[DFT (r2SCAN)] low-density non-crystalline InGaZnO₄ (mass density 5.24 g/cm³), In atom (neighbours O at 2.06, 2.13, 2.13, 2.17 and 2.21 Å; nearest metal Zn at 2.91 Å; 6.48 Å from the defect) at an O vacancy holding one H (charge 0; as H on metal; the missing O was bonded to 1 In, 1 Ga and 1 Zn; nearest metals Zn at 1.9 Å, In at 2.3 Å, Ga at 3.2 Å, In at 3.7 Å and In at 3.8 Å) (remark: not checked against measurements; a learned potential made the glass; it may ionize in a larger cell; this method's Ga and In couplings were 30 to 70% too small in two measured radicals; the isotropic part lacks core polarization; this form is never the stable one in HSE06): ¹¹⁵In hyperfine tensor average (Axx + Ayy + Azz)/3 = 457 MHz, principal hyperfine parameter Aii of ¹¹⁵In (smallest in magnitude) = 457 MHz, intermediate-magnitude principal value of the ¹¹⁵In hyperfine tensor = 457 MHz, principal hyperfine parameter Aii of ¹¹⁵In (largest in magnitude) = 459 MHz